First-principles data

- La4SbTe7 [P-4m2], I substituting for Te (site 2 of 5), 1 in 14: DFT (PBEsol) density of states within about 0.4 eV of the Fermi level 0.206 states/eV per atom
- Sn4As3S [#65], neutral arsenic vacancy (site 2 of 2), simulation box of 32 atoms: AM05 density of states within about 0.4 eV of the Fermi level 0.400 states/eV per atom